First-principles data

Compound; Space group; System; Functional; Remark; Result
Na2BrCl; P4/mmm; -; GGA-PBEsol; -; "unit cell dimension a 4.081 Å; c lattice constant 5.766 Å; mass density 2.789 g/cm3; mean NN distance 2.883 Å; shortest interatomic distance 2.883 Å"
PbCl2-type barium chloride; -; (001) slab, 4.7 Å slab; GGA-PBEsol; -; calculated electronic band gap 5.67 eV
hexagonal RhCo; P-6m2, no. 187; -; GGA-PBEsol; doubtful: it includes the strain energy of another functional's geometry; heat of formation 0.09 eV/atom
monoclinic VW3Ge2Si6; C2/m, no. 12; -; GGA-PBEsol; -; "mean density of states in a window of roughly ±0.4 eV centred on E_F 0.259 states/eV per atom; G_H 163.4 GPa; E_VRH 389.2 GPa"